Crystal & Space group & Case & Functional & Remark & Result \\
\hline
CuAu-I Ga$_{0.5}$Al$_{0.5}$As & - & Cl$_\text{i}$, ordered compound, μ$_i$ set to the pure elements & rev-vdW-DF2 with HSE06 band edges & a lower state may be missing; not checked against measurements & formation energy for E$_F$ in the middle of the band gap 1.44 eV; ground-state defect charge for E$_F$ − E$_V$ = E$_g$/2 1 e \\
β-Si$_3$N$_4$ & P6$_3$/m, no. 176 & Nb$_\text{Si}$, +1 charge state, 1 × 10²⁰ defects per cm³, excluding scattering by free carriers, isotropic average & PBEsol (partly with r2SCAN force constants) + T-matrix and Boltzmann transport & the same calculation in r2SCAN missed its lab check on dopants that give free carriers; may not be converged in the phonon mesh; this method makes the pure crystal's conductivity far too high & lattice thermal conductivity at 300 K with defect scattering from the mass difference only 85.8 W/m-K \\
a-InGaZnO$_4$ (low density, 5.24 g/cc) & - & Ga atom (neighbours O at 1.81, 1.87 and 1.89 Å; nearest metal Zn at 3.01 Å; 1.7 Å from the defect) with the most spin in its sphere at an O vacancy (charge +1; the missing O was bonded to 2 Ga and 1 Zn; nearest metals Ga at 1.7 Å, Ga at 1.8 Å, Zn at 3.3 Å, Ga at 3.9 Å and In at 3.9 Å) & DFT-r2SCAN & not checked against measurements; a learned potential made the glass; this method's Ga and In couplings were 30 to 70% too small in two measured radicals; the isotropic part lacks core polarization; this form is never the stable one in HSE06 & Ga-69 isotropic HFCC 1837 MHz; ⁶⁹Ga principal hyperfine coupling (smallest in magnitude) 1771 MHz; principal ⁶⁹Ga HFCC (middle in magnitude) 1772 MHz; ⁶⁹Ga hyperfine coupling A$_{zz}$ (largest-magnitude principal value) 1967 MHz \\
2H-WSe2 & P63/mmc & interstitial C & r2SCAN+rVV10 with HSE06 band edges & a lower state may be missing; a charge may not be stable & (1+/0) donor level above the valence band 0.00 eV; (1+/0) donor level below the conduction band 1.50 eV \\
m-ZrO$_2$ & - & Si$_\text{Zr}$–O$_\text{i}$ pair, charge -2, on the O site with 3 Zr at 2.05 to 2.16 Å, atom: Zr with 8 O at 2.05 to 2.36 Å, 1.9 Å from the defect & DFT-r2SCAN & - & net Bader charge on Zr in the ground state 2.65 e; defect-induced change in the Bader charge on zirconium -0.01 e \\
anatase-type TiO$_2$ with Ti-site co-doping by 1 La and 1 V per 8 formula units & - & most stable ordering identified (P1), optimized at zero stress, undistorted anatase axes labeled so that a ≤ b, single-domain state at 0 K and fixed strain & DFT-PBEsol & the same calculation in r2SCAN+rVV10 missed its lab check; functionals give different space groups; the cell is polar, so this may be a frozen ferroelectric's response & effective k value along b over ±1 MV/cm 79.1; induced dipole moment per unit volume along b at 1 MV/cm (dielectrically stiffer sense) 5.95 μC/cm²; b-axis energy storage density (ESD) at 1 MV/cm in the stiffer sense 2.34 J/cm³; b-axis polarization induced by a 1 MV/cm field of the softer polarity 7.88 μC/cm²; energy-storage density W at E = 1 MV/cm (E ∥ b, softer polarity) 2.41 J/cm³ \\
amorphous InGaZnO_x (In/Ga/Zn molar ratio 2/1/2) & - & O atom (bonded to 3 In and 1 Zn; 2.69 Å from the defect) at an O vacancy (charge +2; the missing O was bonded to 3 In; nearest metals In at 2.2 Å, In at 2.9 Å, In at 3.0 Å, Zn at 3.1 Å and Ga at 3.6 Å) & LAK on r2SCAN geometries & such values missed their lab check; a learned potential made the glass & C_Q (e²qQ/h) of ¹⁷O 2.73 MHz \\
Sb in place of one Ir atom 0.3 Å below the Al/Ir-terminated IrAl(110) surface & - & Sb relaxes off the site & rev-vdW-DF2 & - & Δz of Sb from the topmost clean-surface atoms (positive outward) 1.61 angstrom; Sb off-centering distance 2.09 angstrom; d$_{min}$(Sb–Ir) 2.68 angstrom; d$_{min}$(Sb–Al) 2.82 angstrom; Bader charge of the antimony atom -0.31 e; largest atomic displacement in the host lattice 0.14 angstrom \\
ZnO & - & N$_\text{O}$–Zn$_\text{i}$ pair, charge +2, spin 1/2, about C1 symmetry, nucleus: Zn with 3 O at 1.95 to 1.97 Å and 1 N at 2.09 Å, 2.09 Å from the atom with the most spin & PBEsol on HSE06 geometries & - & eQV_zz/h (⁶⁷Zn) 12.8 MHz; spin density integrated over the atom's Voronoi cell 0.042 electrons \\
amorphous SiO$_2$ surface bearing 4.1 OH per square nanometer & - & etch step (*O)3Si(OH) + H2O(g) + H2O(g) → (*O)2Si(OH)2 + *OH + H2O(g) (H2O breaking the Si-O back bond, with a second H2O as the proton's relay), at the Si atom initially coordinated to four O atoms at 1.60, 1.63, 1.64 and 1.64 Å, breaking the 1.64 Å bond, 1.45 nm² supercell & r2SCAN+rVV10 & one patch of a glass that a learned potential made; one site of one small amorphous model; the surface is metastable, as it has a lower form & lower bound on the wavenumber of the unstable (imaginary) mode at the TS 424 cm^-1 \\
extra N atom on the S side of free-standing Janus monolayer MoSSe in the 2H phase & - & - & rev-vdW-DF2 & the same atoms are lower as another defect; not checked against measurements & neutral defect formation energy referenced to N$_2$ gas 3.47 eV \\
bare Pt(111) substrate & - & ordered monolayer of the thiol C4H10S (R-SH → RS* + ½ H2, R = butyl), packing density 5 molecules/nm², 1 per supercell & BEEF-vdW on rev-vdW-DF2 geometries & not checked against measurements & grafting energy per molecule from the vapour onto the ungrafted surface (favourable when negative) -1.21 eV; substrate work function before coating 5.92 eV \\